{"formula": "trigonal ZrGe2O6", "sg": "No. 162", "case": "temperature: 300", "xc": "r²SCAN", "lattice thermal conductivity along c at 300 K by the Boltzmann equation in r2SCAN [W/(m K)]": 15.94, "rise in the lattice thermal conductivity in r2SCAN at 300 K with one isotope of each element [%]": 2.5}